r2SCAN+rVV10 predicts that the cubic GaP(110)/cubic BP(110) interface has an interface separation energy of 1.83 J m-2, a minimum distance across the interface d_min of 1.94 Å and an interface dipole of -0.712 eV. r2SCAN+rVV10 gives the cubic HfO2(110)/trigonal SiO2(01-11) interface, fit 2 an interface separation energy of 1.93 J m-2, a minimum distance across the interface d_min of 1.63 Å and an interface dipole of -1.63 eV. r2SCAN+rVV10 predicts that the hexagonal Ru(10-10)/cubic TiNiSn(100) interface (remark: this method failed a lab check: work of separation) has an interface separation energy of 4.21 J m-2. r2SCAN+rVV10 gives the δ-NbN(100)/fcc Al(100) interface an interface separation energy of 1.55 J m-2, a minimum distance across the interface d_min of 1.97 Å and a work function of NbN minus that of Al of -1.30 eV. r2SCAN+rVV10 gives the rhombohedral Al2O3(0001)/cubic GaAs(111)A interface, fit 2 an interface separation energy of 1.10 J m-2, a minimum distance across the interface d_min of 2.16 Å and an interface dipole of -1.87 eV. r2SCAN+rVV10 gives Ir(111) on X1 oxyorthosilicate-structured La2SiO5(100) (remark: this method failed a lab check: a work of adhesion's change between two substrates) a work of interfacial separation per unit area of 1.05 J m-2, a W_adh (upper limit 2 × metal surface energy) of 1.05 J m-2 and a contact angle (CA) of 130 °. r2SCAN+rVV10 predicts that the hexagonal NbN(10-10)/tetragonal Ba3In2O6(001) interface (remark: this method failed a lab check: work of separation) has an interface separation energy of 1.09 J m-2. r2SCAN+rVV10 gives the rhombohedral CuGaO2(01-12)/cubic Xe(100) interface an interface separation energy of 0.223 J m-2, a minimum distance across the interface d_min of 3.41 Å and an interface dipole of 0.358 eV. r2SCAN+rVV10 gives the tetragonal InGaP2(100) [zincblende (110)]/orthorhombic SrSnO3(001) interface an interface separation energy of 1.60 J m-2, a minimum distance across the interface d_min of 1.61 Å and an interface dipole of 0.419 eV. r2SCAN+rVV10 predicts that Fm-3m Na2Te(110) on I-42d CuInSe2(110), fit 2 has an interface separation energy of 0.466 J m-2, a minimum distance across the interface d_min of 2.62 Å and an interface dipole of -1.08 eV. r2SCAN+rVV10 gives the rhombohedral Sb(0001)/tetragonal MoO2(100) interface, fit 2 an interface separation energy of 0.373 J m-2, a minimum distance across the interface d_min of 2.83 Å and a work function of Sb minus that of MoO2 of -2.07 eV. r2SCAN+rVV10 gives the cubic ZrRu(100)/body-centered tetragonal In(001) interface an interface separation energy of 3.48 J m-2, a minimum distance across the interface d_min of 2.85 Å and a work function of ZrRu minus that of In of 0.149 eV.